Simulation summary

[DFT-PBE] Hf5 Ni1 Sb3 (P63/mcm): ΔE_f = -0.52 eV atom⁻¹
[optB86b-vdW] BiTaTe4 (Pmn21) (remark: doubtful: it includes the strain energy of another functional's geometry): ΔE_f = -0.16 eV atom⁻¹
[DFT-PBEsol] B3 aluminum phosphide: average ε_∞ = 8.326, isotropically averaged refractive index n(λ → ∞) = 2.885, n_e − n_o = 0.000 [experiment: electronic permittivity = 7.54, refractive index = 3 (zincblende, at 500 nm)]
[WC] rutile-type vanadium(II) fluoride: hole effective mass (harmonic mean over directions) = 3.067 m0, highest spin magnetic moment among all atomic sites = 2.208 μB
[DFT-HSE06] ordered Sc0.5Al0.5N (P3m1): calculated min. direct gap = 4.452 eV
[DFT-PBEsol] ordered Ga0.5Al0.5P (R3m) (remark: without LO-TO splitting): highest phonon wavenumber at q = 0 (without LO–TO splitting) = 457 1/cm
[DFT-PBEsol] Y2Ge2O5 (P-3m1): calculated min. direct gap = 0.856 eV
[WC] Si2 Ta1 Zr1 (R-3m), (0001) biaxial strain, ε_∥ = +2%, ε_⊥ = 0: DOS(E_F) = 0.609 states/eV per atom
[PBE+D3(BJ)] ordered InP0.5As0.5 (R3m), (0001) biaxial strain, ε_∥ = +2.4%, ε_⊥ = 0: energy relative to the unstrained structure = 13.11 meV per atom, average in-plane stress (tensile positive) = 3.034 GPa
[DFT-PBE] Fe1 Mg1 O3 (R-3), +2% isotropic strain within the (0001) plane: mean atomic volume = 10.0 A^3/atom
[DFT-PBE] Hf1 Ni1 Si1 (F-43m), at 4 gigapascals (remark: doubtful): static k value = 23.9
[MACE-MPA-0 (machine-learned potential)] ordered Mg0.25Hg0.5Zn0.25O (Pmmm): mean atomic volume = 13.0 A^3/atom
[MACE-MPA-0 (machine-learned potential)] Sn2GeSiO6 (R3): elastic constant C44 = 7.20 GPa, isotropic Poisson ratio (VRH) = 0.284
[DFT-PBE] Co1 Ni2 Pt1 Si4 (Pm), using the PtPdNi2Si4 cell parameters: mean nearest-neighbour distance = 2.353 Å, average of the 10 shortest interatomic distances from the Co site = 2.566 Å
[MACE-MPA-0 (machine-learned potential)] Cl3 Rb1 V1 (P63/mmc) (remark: without LO-TO splitting): highest phonon wavenumber at q = 0 (without LO–TO splitting) = 256 1/cm
[DFT-PBEsol] As1 Br1 Cd1 Cu1, 2D sheet: average DOS within approximately ±0.2 eV of the Fermi level = 0.243 states/eV per atom
[DFT-PBEsol] ordered Nb0.75Ta0.25O2 (C222): volumetric mass density = 6.940 g/cm³, mean nearest-neighbour distance = 1.992 Å, a-axis lattice constant = 5.671 Å, unit-cell edge length b = 8.730 Å, lattice constant c = 5.680 Å, average of the 6 shortest interatomic distances from the Ta site = 2.009 Å
[DFT-PBEsol] Ge1 O6 Si1 Sn1 (P2) (remark: doubtful): hole effective mass (harmonic mean over directions) = 2.379 m0
[DFT-PBEsol] beta-copper pyrophosphate, +1% isotropic strain within the (100) plane (remark: not the ground state): longest Cu bond length in the first coordination shell = 1.983 Å, ε_⊥ (normal to the (100) plane) = -0.675 %
[PBE+U] Co1 La4 Li1 O8 (Cmmm): mean atomic volume = 13.2 A^3/atom
[MACE-MPA-0 (machine-learned potential)] Hg1 I1 P1 Sr1 (Pmm2): Hill-averaged shear modulus G_H = 12.24 GPa, Young's modulus (Voigt–Reuss–Hill average) = 30.88 GPa, isotropic Poisson ratio (VRH) = 0.262, polycrystalline longitudinal sound velocity = 2.721 km/s, polycrystalline transverse sound velocity = 1.545 km/s, Debye temperature from elastic constants = 154.7 K
[WC] Ag3Au2InSn2 (Pm): average DOS within approximately ±0.2 eV of the Fermi level = 0.326 states/eV per atom
[DFT-PBEsol] LuOs2Si2 (I4/mmm), +3% biaxial strain in the (100) plane: average DOS within approximately ±0.2 eV of the Fermi level = 0.622 states/eV per atom, energy relative to the unstrained structure = 26.58 meV per atom, average in-plane stress (tensile positive) = 8.388 GPa
[DFT-PBE] Fe1 O6 Pb2 Sb1 (P4/mmm), at 4 gigapascals: mean atomic volume = 12.9 A^3/atom
[MACE-MPA-0 (machine-learned potential)] Al2 Ba1 O6 Ru1 (P21/m): Hill-averaged shear modulus G_H = 25.89 GPa, Young's modulus (Voigt–Reuss–Hill average) = 66.10 GPa
[DFT-PBE] Ge3 Si2 Zr1 (P3m1) (remark: doubtful: the gap is so narrow that the bands may be inverted): hole effective mass (harmonic mean over directions) = 0.254 m0
[HSE06@PBE] 1T-tin diselenide, uniaxially strained by +2% along [1-100], zero transverse strain: calculated electronic band gap = 0.86 eV [experiment: unstrained SnSe2 (CdI2 type (C6), P-3m1): band gap = 1.0 eV (indirect)]
[DFT-PBE] nickel oxide, 2D sheet: work function φ = 4.93 eV
[DFT-r2SCAN] Hf1 N5 Ti3 V1 (Cm): calculated electronic band gap = 0.00 eV
[DFT-r2SCAN] C2 Hf1 Si1 (P3m1): volumetric mass density = 7.315 g/cm³, mean nearest-neighbour distance = 1.972 Å, a-axis lattice constant = 3.321 Å, lattice constant c = 21.92 Å, average of the 4 shortest interatomic distances from the Hf site = 2.118 Å
[PBE+U] Fe4 Li3 Ni1 O8 (C2/m): a-axis lattice constant = 10.42 Å, unit-cell edge length b = 5.924 Å, lattice constant c = 5.945 Å, angle β between the conventional lattice vectors a and c = 124.6 °
[DFT-PBEsol] sodium hydride (Fm-3m), uniaxially strained by +1.2% along [001]: electron effective mass = 0.46 m0